Computed values

AlCuSiSe4 (I-4), at 600 K | r²SCAN | frequency at which the normalised accumulated lattice thermal conductivity reaches 50%: 35 1/cm | frequency at which the normalised accumulated lattice thermal conductivity reaches 90%: 62 1/cm
barium strontium gold oxide (BaSr4Au2O8) (I4/mmm), at 300 K | r²SCAN | frequency at which the normalised accumulated lattice thermal conductivity reaches 50%: 48 1/cm | frequency at which the normalised accumulated lattice thermal conductivity reaches 90%: 189 1/cm
La4SiO8 (Pnma), at 600 K | r²SCAN | frequency at which the normalised accumulated lattice thermal conductivity reaches 50%: 61 1/cm | frequency at which the normalised accumulated lattice thermal conductivity reaches 90%: 296 1/cm
RhAsTe (P213), at 300 K | r²SCAN | frequency at which the normalised accumulated lattice thermal conductivity reaches 50%: 72 1/cm | frequency at which the normalised accumulated lattice thermal conductivity reaches 90%: 164 1/cm
dicalcium nitride hydride (Ca2NH) (Fd-3m), at 600 K | r²SCAN | frequency at which the normalised accumulated lattice thermal conductivity reaches 50%: 79 1/cm | frequency at which the normalised accumulated lattice thermal conductivity reaches 90%: 218 1/cm
barium cadmium bromide (Ba2CdBr6) (P21/c), at 300 K | r2SCAN+rVV10 | frequency at which the normalised accumulated lattice thermal conductivity reaches 50%: 21 1/cm | frequency at which the normalised accumulated lattice thermal conductivity reaches 90%: 73 1/cm
X2-Er2SiO5 (C2/c), at 600 K | r²SCAN | frequency at which the normalised accumulated lattice thermal conductivity reaches 50%: 48 1/cm | frequency at which the normalised accumulated lattice thermal conductivity reaches 90%: 182 1/cm
manganese ruthenium selenide (MnRuSe2) (P-4m2), at 300 K | r2SCAN+rVV10 | frequency at which the normalised accumulated lattice thermal conductivity reaches 50%: 44 1/cm | frequency at which the normalised accumulated lattice thermal conductivity reaches 90%: 92 1/cm
GaOF (P41212), at 300 K | r²SCAN | frequency at which the normalised accumulated lattice thermal conductivity reaches 50%: 72 1/cm | frequency at which the normalised accumulated lattice thermal conductivity reaches 90%: 197 1/cm
chalcopyrite zinc silicon nitride, at 600 K | r²SCAN | frequency at which the normalised accumulated lattice thermal conductivity reaches 50%: 75 1/cm | frequency at which the normalised accumulated lattice thermal conductivity reaches 90%: 150 1/cm
tetragonal yttrium disilicide, at 300 K | r²SCAN | frequency at which the normalised accumulated lattice thermal conductivity reaches 50%: 73 1/cm | frequency at which the normalised accumulated lattice thermal conductivity reaches 90%: 221 1/cm
potassium samarium fluoride (KSmF4) (Pnma), at 300 K | r²SCAN | frequency at which the normalised accumulated lattice thermal conductivity reaches 50%: 54 1/cm | frequency at which the normalised accumulated lattice thermal conductivity reaches 90%: 143 1/cm